First-principles data

- SiH$_2$I$_2$* → SiH$_2$I* + I* over Si-terminated TaSi$_2$(10$\bar{1}$2) in the presence of 3.9 N(CH$_3$)$_2$ per nm², slab cell with a surface area of 1.53 nm²: optB88-vdW//rev-vdW-DF2 (remark: the same calculation in rev-vdW-DF2 missed its lab check on clean surfaces' barriers; an adsorbed state may be short-lived; it may split as it lands; the layer rearranges into a higher form than its reference, and a lower one may exist; only an estimate, as no saddle converged) activation barrier from the adsorbed reactant 0.90 eV
- heavily As-doped diamond (Fd-3m, doping concentration 2.8 × 10²¹ cm⁻³, 1.56% of C lattice sites), neutral dopants in a periodic supercell, undoped r2SCAN lattice parameters, without SOC: TASK on r²SCAN geometries (remark: not checked against measurements) band velocity relative to the undoped band's (corrected for the array's band folding, at the Fermi surface) 0.96, spectral weight kept by the unfolded band (at the Fermi surface) 95 %, share of the band on As (at the Fermi surface) 7.6 %, share of the band on the replaced atom before doping (at the Fermi surface) 1.6 %
- cubic Ir in Fm$\bar{3}$m, No. 225, triangular Ir island of 6 atoms on the (111) surface, no reconstruction, monatomic height, on regular lattice sites, (6×6) surface cell, bounded by A-type steps with square microfacets: PBEsol lowering of its energy by relaxation 1.04 eV, mean bond length within the island 2.578 Å, mean height above the clean terrace 2.09 Å
- amorphous SiO2 with 4.1 OH per nm², C atom (in C2H5OSb; bonded to 3 H and C) of the adsorbed product of the step O-H* + O-Sb(OEt)2* → (O)2Sb(OEt)* + EtOH (earlier: Sb(OEt)3 binds at O-H and loses OEt as EtOH), coverage 0.69 per nm²: r²SCAN on r²SCAN+rVV10 geometries (remark: one small patch, and a learned potential made the glass; the surface is metastable, as it has a lower form; the product may have lower forms; less sure, as electrons probably drifted into a level that the hole pulls down) Bader charge of C (with the core hole, counting its charge) -1.10 e, adsorbate's gain of Bader electrons with the core hole (which overstates the charge transfer) 0.07
- cubic Al$_2$Pt in Fm$\bar{3}$m, No. 225, interstitial iodine, energetically most favorable site, I dislodges Pt and takes its place, 8 Al and 1 Pt around I, host Pt moved off regular sites: r²SCAN shortest I-Al distance 2.84 Å, shortest I-Pt distance 3.38 Å, distance of I from the nearest ideal Pt site (a vacated one) 0.39 Å
- an O vacancy near the interface of amorphous ZrO2 on amorphous Al2O3, 0.1 Å into the amorphous Al2O3 from interface 1, at a site bonded to 2 Al + 1 Zr: HISS (remark: one site in one model; includes a wider rearrangement of the stack; not converged with the cell's size; a lower structure may be missing; the same calculation in HSE06 missed its lab check) effective correlation energy U (charge +1) -1.18 eV
- RuCl4/Al-terminated RuAl(100) with an H precoverage of 16.7 nm⁻², 1.07 nm² cell: rev-vdW-DF2 (remark: this method missed its lab check on clean surfaces; the layer rearranges into a higher form than its reference, and a lower one may exist; it may split as it lands) adsorption energy (negative if bound) -7.10 eV, change in adsorption energy from the clean surface (positive if weaker) -0.26 eV
- B(CH$_2$)(CH$_3$)$_2$ + HCl abstraction channel of the gas-phase Cl + B(CH$_3$)$_3$ reaction: r²SCAN-D4//ωB97X-D3(BJ) reaction enthalpy at 298 K -42.0 kJ/mol
- cubic Ge in Fd$\bar{3}$m, No. 227, Na on an interstitial site at the Shockley partial with a 90° angle between Burgers vector and dislocation line, Burgers vector 1/6⟨112⟩, line along ⟨110⟩, glide plane (111), core structure: glide set, with the double-period reconstruction, one defect per 16.1 Å of line: HSE06 on r²SCAN geometries (remark: the same calculation in r2SCAN missed its lab check in Si; an electronic state is unsure) binding energy to the dislocation (positive if they attract, Fermi level 0.04 eV above the valence band) 1.04 eV, binding energy to the dislocation (positive if they attract, Fermi level 0.61 eV above the valence band) 1.04 eV
- reaction Mo(C6H6)2* → Mo(cyclo[CCHCHCHCHCH])(C6H6)* + H* on Mo/N-terminated β-Mo2N(001): r²SCAN+rVV10//rev-vdW-DF2 (remark: the same calculation in rev-vdW-DF2 missed its lab check; an adsorbed state has a lower form, perhaps behind a barrier) activation barrier from the adsorbed reactant 0.28 eV
- surface reaction AlH$_3$I* → AlH$_2$I* + H* over θ-CuAl$_2$(101) (Al/Cu termination): harmonic transition-state theory on optB88-vdW//rev-vdW-DF2 (remark: the same calculation in rev-vdW-DF2 missed its lab check on barriers; no saddle was found on the path) log10 of the forward rate constant in s⁻¹ (200 °C) 11.9, log10 of the forward rate constant in s⁻¹ (300 °C) 12.1, log10 of the forward rate constant in s⁻¹ (400 °C) 12.4, log10 of the backward rate constant in s⁻¹ (300 °C, per site at unit coverages) 10.2
- hydroxylated ($\bar{1}$11) surface of monoclinic HfO$_2$ with 2.3 terminal OH/nm² and 2.3 bridging OH/nm², band of the antisymmetric Hf-O stretch of O bonded to three Hf and Mo (mixed with the symmetric Mo-F stretch of F bonded to Hf and Mo; the 2nd highest in wavenumber of 3 such; one mode per cell) at the reacting site after the step O-MoF5* + H2O → O-MoF4(OH)* + HF (earlier: MoF6 binds at O-H and loses F as HF), 1.3 nm² per periodic cell: r²SCAN+rVV10 (remark: such values missed their lab check in r2SCAN+rVV10; other bonds also changed, which the equation doesn't show; the product may have lower forms) harmonic wavenumber 538 cm-1, harmonic wavenumber with D in place of H 528 cm-1
- Si, antimony substitutional complexed with a tellurium substitutional, charge 0, spin 1/2, about C3v symmetry, nucleus: Si with 3 Si at 2.33 to 2.34 Å and 1 Te at 2.57 Å, with the most spin, mean of 3 alike: PBEsol on HSE06 geometries (remark: the cell is far too small for this state; the isotropic part lacks core polarization) isotropic ²⁹Si hyperfine coupling a -7.53 MHz, axial ²⁹Si hyperfine coupling b (A∥ = a + 2b) -7.67 MHz
- wurtzite AlN in P63mc, Mg on Al's site next to Y on Al's site, charge 0, spin 1/2, about Cs symmetry, nucleus: Al with 4 N at 1.87 to 1.90 Å, 4.52 Å from the atom with the most spin, mean of 2 alike: PBEsol on HSE06 geometries net spin on the atom (in its Voronoi cell) 0.004 electrons
- hydroxylated α-Al2O3(0001), with 15.3 bridging OH per nm², Zr atom (in a molecule with no bond to the surface; bonded to 3 N and 5 C) of intact adsorbed ZrCp(NMe2)3, coverage 0.73 per nm²: HSE06 ΔSCF on r²SCAN+rVV10 geometries (remark: not checked against measurements; less sure for a transition metal in a compound) core-level Zr 3d5/2 binding-energy shift (relative to Zr bonded to 3 N and 5 C in gaseous ZrCp(NMe2)3) -0.87 eV
- aqueous cleavage of the Ge-Ge bond of GeH3-GeH3 (a cluster model of germanium) by F⁻ with NH4⁺, adduct-free direct pathway, 1 M etchant as a preformed complex, 3 added explicit waters: ωB97M-V/C-PCM//B3LYP-D4 (remark: this method missed its lab check; no saddle was found, so a constrained structure stands in for it) Gibbs energy of the first transition state relative to the separated reactants (Ge-F forms and Ge-Ge breaks, 25 °C) 144.2 kJ/mol, Gibbs energy of the second transition state relative to the separated reactants (Ge-O forms, 25 °C) 142.1 kJ/mol